Calculated properties

| formula | functional | remark | minimum energy thermochemically required for the reaction at 0 K [eV] |
|---|---|---|---|
| gas-phase dissociative ionization e⁻ + InMe(O2CH) → InMe + O2CH⁺ (rearranged) + 2 e⁻ | r²SCAN-D4//ωB97X-D3(BJ) | not checked against measurements | 10.75 |
| gas-phase dissociative ionization e⁻ + AlMe3(C2H4) → AlMe3⁺ + C2H4 + 2 e⁻ | CCSD(T)//ωB97X-D3(BJ) | not checked against measurements | 9.26 |